We ran r²SCAN+rVV10 on DySBr (Pmmn, No. 59) and found that its average QTAIM charge of Dy is 1.99 e, its average QTAIM charge of S is -1.31 e and its average QTAIM charge of Br is -0.69 e.